DFT results

| formula | symmetry | case | method | remark | result |
|---|---|---|---|---|---|
| initially bare Ge(100), with buckled dimers (p(2×2)), after adsorbing 1.6 F per nm² | - | reaction 1/2 F2(g) → F(surface), 1.28 nm² cell | RPBE//r2SCAN+rVV10 | r2SCAN+rVV10 missed its lab check on metals | mean energy change of the reaction on going from zero to this coverage -3.38 eV |
| Ru(0001) with a quarter monolayer of atomic oxygen adsorbed at hcp hollows in a (2×2) arrangement | - | surface Ru atom (bonded to H and 9 Ru, and to B of the adsorbate; 1.2 Å below the adsorbate-free surface's top heavy atom; one of 2 alike) beside reacted BH3 (split into BH2 (on O and Ru) and H (on Ru)), surface coverage 0.99 nm⁻² | PBEsol ΔSCF on r2SCAN+rVV10 geometries | its lab check passed, but had no case like this; other products may be lower | Ru 3d5/2 core-level binding energy relative to EF (calibrated against one experimental peak) 279.74 eV; Ru 3d5/2 relative binding energy (substrate line set to zero) -0.25 eV |
| alpha-quartz SiO₂ | #154 | Ir incorporated on the Si sublattice (Ir(Si)) | r2SCAN with HSE06 band edges | spin-orbit coupling matters here, and is left out; less sure for a partly filled d or f shell; an unsure finite-size correction; the carriers may be the host's own; a charge may not be stable; the host's gap may be too narrow | ε(+/2+) − Ev 0.47 eV; Ec − ε(+/2+) 7.33 eV |
| am-InGaZnO₄ | - | O atom (bonded to 2 In, 1 Ga and 1 Zn; 2.03 Å from the defect) at an O vacancy holding two H (charge +2; as one H on metal and a hydroxyl; the missing O was bonded to 2 Ga and 1 Zn; nearest metals Ga at 2.0 Å, Zn at 2.1 Å, Ga at 2.5 Å, Ga at 3.1 Å and In at 3.4 Å) | HSE06 on r2SCAN geometries | such values missed their lab check; a learned potential made the glass; the sign means little, as η is near 1 | ¹⁷O quadrupole coupling constant (C_Q) -2.31 MHz |
| the gas-phase dissociative ionization e⁻ + AlH2Ph → AlHPh⁺ + H + 2 e⁻ | - | - | PBE0-D3(BJ)//ωB97X-D3(BJ) | not checked against measurements | thermochemical threshold Eth(0 K) 9.94 eV |
| perovskite compound CaTiO₃ | - | (111) film at 0% biaxial strain, space group Pnma, pseudocubic axes a ≤ b ≤ c | LDA | the same calculation in r2SCAN+rVV10 missed its lab check; functionals disagree on whether it's polar; r2SCAN+rVV10 missed a lab check of how strain shifts anatase's soft mode | soft-mode frequency ωs in the a direction 100 cm-1; soft phonon frequency for polarization along b 82 cm-1; soft TO mode frequency for E ∥ c 82 cm-1; relative weight of the soft mode in the phonon part of the permittivity (E ∥ a) 0.20; soft-mode fraction of the ionic dielectric constant along b 0.58; soft-mode fraction of the ionic dielectric constant along c 0.58 |
| β-Si₃N₄ | #176 | Ta interstitial defect (Taᵢ), charge -2, spin 1/2, about C1 symmetry, nucleus: Si with 4 N at 1.78 to 1.83 Å, 2.58 Å from the atom with the most spin | r2SCAN on HSE06 geometries | a lower, rearranged state exists | ∫(ρ↑ − ρ↓) dV over the atom's Voronoi cell 0.008 electrons |
| thermal ALD of RuSi on Ru/Si-terminated CsCl-type RuSi(110) from [RuCl2(CO)3]2, then SiHCl3, then H2 | - | doses: 10 Pa for 2 s then 100 Pa for 10 s then 100 Pa for 10 s, with 5 s purges | a mean-field microkinetic model on r2SCAN+rVV10//rev-vdW-DF2 (worse than guessing on published processes) | this model missed its lab check; growth from the precursor alone may be false; the model has no sink for the precursor's carbon, so any that stays limits growth; some by-products' volatility is assumed; a dose's limit may be the assumed depth at some temperatures | T_min of the ALD window (scan range 50–400 °C) 225 °C |
| Al bulk self-diffusion | - | - | PBEsol | the same calculation in r2SCAN missed its lab check | Evf of Al 0.76 eV; Al self-interstitial atom formation energy 3.03 eV |
| 5-fold site on the GaF₃(011̄2) surface | - | ligand transfer F* + BCl3 → Cl* + BFCl2, which hands Cl to a top Ga atom (originally bonded to 5 F), lateral cell area of 2.01 nm² | HSE06-D3(BJ)//r2SCAN+rVV10 | not checked against measurements; the ligand ends on another atom | net reaction energy including product desorption, relative to the separated reactants -0.85 eV; energy change on desorption of the gaseous product 0.02 eV |
| one Li atom on a free-standing 1H-NbS₂ monolayer with a top-bottom S vacancy pair at the closest possible separation | - | - | r2SCAN+rVV10 on rev-vdW-DF2 geometries | this method missed its lab check; noisy, as this method makes the sheet falsely magnetic; a lower state that displaces an atom of the sheet isn't counted; a site away from the opening is lower | binding energy at the most stable site, relative to the free atom (positive = bound) 3.65 eV; energy change from an adatom on the pristine sheet to the most stable site 0.01 eV |
| orthorhombic K₃Au₅Tl | #74 | r2SCAN-relaxed structure, a < c < b | LAK | - | average carrier speed at the Fermi level 5.22 ×10⁵ m/s |